Simulation summary

According to DFT-r2SCAN, Pd8SbAs2 (C2/m, No. 12) has a maximum ρλ over the transport axes of 22.9 ×10⁻¹⁶ Ω m².